DFT results

Compound & Symmetry & System & Theory & Remark & Maximum zone-center phonon frequency (no LO-TO splitting) [cm^-1] \\
\hline
ordered Sn$_{0.5}$Ge$_{0.5}$Te & R-3m, No. 166 & biaxially strained by +1.2% in the (0001) plane & LDA & without LO-TO splitting & 144 \\